DFT results

[EAM (force field)] Co2Pt3NiCuAu [P-1, triclinic]: cell volume per atom = 13.1 Å³ per atom
[PBEsol] La3Pt2Zn4 [C2/m], neutral La interstitial, 27-atom cell, from the pure elements: formation energy E_f = 1.44 eV
[HSE06] Sr2AlGeAs(100) surface [P21/m, monoclinic], 14.6 Å thick: calculated bandgap = 0.53 eV
[PET-OMat-S (machine-learned potential)] Co5Pd [P-3m1, trigonal]: cell volume per atom = 11.8 Å³ per atom
[HSE06] NbNi2Al3(110) surface [P4/mmm, tetragonal], 8.1 Å thick: calculated bandgap = 0.00 eV
[PBEsol] Ga2AlAs3 [R3], In substituting for Al (site 2 of 2), 1 in 4: energy of substitution = 0.58 eV
[HSE06] InAl4PAs4 [Cm], (010) surface, 6.1 Å film: IP = 5.80 eV
[PBEsol] Ca2Ir2GaAl [C2/c, monoclinic], Ir-site Ag (AgIr), site fraction 1/8 (remark: doubtful): energy of substitution = 0.76 eV